Calculations on GeTe (germanium(II) telluride) (P3m1) with r2SCAN+rVV10 yield an average Bader volume per Ge atom of 25.5 Å^3 and an average Bader volume per Te atom of 36.3 Å^3.

With r²SCAN, we obtain for chalcopyrite Ga0.5Al0.5P an average Bader volume per Ga atom of 14.7 Å^3, an average Bader volume per Al atom of 6.3 Å^3 and an average Bader volume per P atom of 30.3 Å^3.

With r²SCAN, we obtain for CrMo4W5 (P4/mmm) an average Bader volume per W atom of 16.6 Å^3, an average Bader volume per Mo atom of 14.9 Å^3 and an average Bader volume per Cr atom of 11.3 Å^3.

Calculations on Ti3AlN (C2/m) with r²SCAN yield an average Bader volume per Ti atom of 12.3 Å^3, an average Bader volume per Al atom of 21.3 Å^3 and an average Bader volume per N atom of 11.5 Å^3.

Calculations on Ge2La6NP (P2_1/c) with r2SCAN+rVV10 yield an average Bader volume per La atom of 26.8 Å^3, an average Bader volume per Ge atom of 36.4 Å^3, an average Bader volume per P atom of 30.1 Å^3 and an average Bader volume per N atom of 16.4 Å^3.

With r²SCAN, we obtain for AsAuNa2 (Cmcm) an average Bader volume per Na atom of 10.1 Å^3, an average Bader volume per Au atom of 31.6 Å^3 and an average Bader volume per As atom of 37.8 Å^3.

With r²SCAN, we obtain for Nb4VW3 (Pmmm) an average Bader volume per Nb atom of 15.2 Å^3, an average Bader volume per V atom of 13.2 Å^3 and an average Bader volume per W atom of 19.9 Å^3.

Calculations on ZrIr (Pm-3m) with r²SCAN yield an average Bader volume per Zr atom of 12.6 Å^3 and an average Bader volume per Ir atom of 23.1 Å^3.

Calculations on AmCl3Cs (P4/mbm) with r2SCAN+rVV10 yield an average Bader volume per Cs atom of 40.4 Å^3, an average Bader volume per Am atom of 22.9 Å^3 and an average Bader volume per Cl atom of 35.2 Å^3.

Calculations on Al2Pt3Ti (P-3m1) with r²SCAN yield an average Bader volume per Ti atom of 9.3 Å^3, an average Bader volume per Pt atom of 23.4 Å^3 and an average Bader volume per Al atom of 5.3 Å^3.

Calculations on C11H23N3OS2 (P-1) with r2SCAN+rVV10 yield an average Bader volume per C atom of 7.9 Å^3, an average Bader volume per H atom of 5.9 Å^3, an average Bader volume per O atom of 17.7 Å^3, an average Bader volume per N atom of 9.8 Å^3 and an average Bader volume per S atom of 30.7 Å^3.

Calculations on Ac2PuSe6Tl3 (C2/m) with r2SCAN+rVV10 yield an average Bader volume per Tl atom of 32.6 Å^3, an average Bader volume per Ac atom of 25.9 Å^3, an average Bader volume per Pu atom of 22.2 Å^3 and an average Bader volume per Se atom of 36.4 Å^3.

With r²SCAN, we obtain for Ag4La11Mg9 (Cmmm) an average Bader volume per La atom of 30.4 Å^3, an average Bader volume per Mg atom of 26.3 Å^3 and an average Bader volume per Ag atom of 35.8 Å^3.

With r²SCAN, we obtain for AlGe (P-1) an average Bader volume per Al atom of 9.8 Å^3 and an average Bader volume per Ge atom of 32.5 Å^3.

With r2SCAN+U, we obtain for Br8PuRb2Sr (P-1) an average Bader volume per Rb atom of 29.7 Å^3, an average Bader volume per Sr atom of 20.7 Å^3, an average Bader volume per Pu atom of 19.4 Å^3 and an average Bader volume per Br atom of 42.4 Å^3.

Calculations on SbSCl (Pnma) with r2SCAN+rVV10 yield an average Bader volume per Sb atom of 20.9 Å^3, an average Bader volume per S atom of 25.7 Å^3 and an average Bader volume per Cl atom of 29.2 Å^3.